Calculated properties

crystal & case & functional & remark & quadrupole coupling C_Q of ¹⁷O [MHz] & field-gradient asymmetry η \\
\hline
amorphous Ga-Zn oxide (Ga:Zn = 1:5) & O atom (bonded to 4 Zn at 1.91 to 2.08 Å), defect-free, quenched sample 6 & DFT-r2SCAN & such values missed their lab check; a learned potential made the glass; the sign means little, as η is near 1 & 2.35 & 0.95 \\